formula, system, theory, remark, result
amorphous InGaZnO4 generated with a cooling rate of 3 K/ps, "O atom (neighbours Ga at 1.83 Å (which has 3 O), Zn at 1.99 Å (4 O), In at 2.11 Å (5 O); 2.91 Å from the defect) at an O vacancy (charge +1; the missing O was bonded to 1 In, 1 Ga and 2 Zn; nearest metals Ga at 1.9 Å, Zn at 2.0 Å, Zn at 2.3 Å, In at 2.5 Å and Zn at 3.0 Å)", r²SCAN, a learned potential made the glass; this form is never the stable one in HSE06, s contribution to the local spin moment in the PAW sphere 0.007 electrons; p contribution to the atom's net spin in its projector augmented-wave (PAW) sphere 0.068 electrons
amorphous SiO2 with 4.1 OH per nm², "reaction [C2H3O2]* + CoCp2 → C5H5* + [C2H3O2]Co(C5H5) (CoCp2 = bis(cyclopentadienyl)cobalt) at a full inhibitor layer of acetic acid (bound by AcOH + OH* → C2H3O2* + H2O; 3.4 per nm²), less one molecule per cell,, 1.45 nm² cell, gas at 10 Pa", transition-state theory on optB88-vdW//r2SCAN+rVV10, "not checked against measurements; a higher saddle may lie on the way; from a constrained structure, not a true saddle; one patch of a glass that a learned potential made; the slab has a lower form; with estimated vibrations", "log10 of the net turnover frequency in s⁻¹ at 150 °C, neglecting competing reactions -15.4; log10 of the net turnover frequency in s⁻¹ at 250 °C, neglecting competing reactions -12.7; log10 of the net turnover frequency in s⁻¹ at 350 °C, neglecting competing reactions -10.8"